Calculated properties

| Crystal | Space group | System | Theory | Computed band gap [eV] |
|---|---|---|---|---|
| orthorhombic W3Mo2Ni (010) | Amm2 | t_film = 4.8 Å | HISS | 0.00 |
| GdVO4 | I41/amd | (100) surface, 10.8 Å film | HSE06 | 4.24 |
| rhombohedral ZnSn2Bi (11-20) | R3m | t_film = 8.7 Å | HSE06 | 0.00 |
| orthorhombic ZnGeSbP | I212121 | - | HISS | 1.10 |
| tetragonal PtNi2CuAl4 (110) | P4mm | t_film = 10.3 Å | HSE06 | 0.00 |
| trigonal Nb3W2Mo4 (10-10) | P-3m1 | t_film = 3.9 Å | r²SCAN | 0.00 |
| Y3ScIn4 | P4/mmm | (110) surface, 12.9 Å film | HSE12s | 0.00 |
| trigonal IrRhPd (10-10) | P-3m1 | t_film = 9.4 Å | HSE03 | 0.00 |
| Cu2SnS3 | Imm2 | (010) surface, 5.7 Å film | HSE06 | 1.45 |
| cubic NaBaSrO6At | F-43m | - | r²SCAN | 1.66 |
| Ba2SnTe3 | P-3m1 | - | HISS+SOC | 1.91 |
| LaZn2GaAl | - | (100) film, about 10 Å thick ({100} on the underlying tetragonal axes), with Sn for the outermost Al | PBEsol | 0.00 |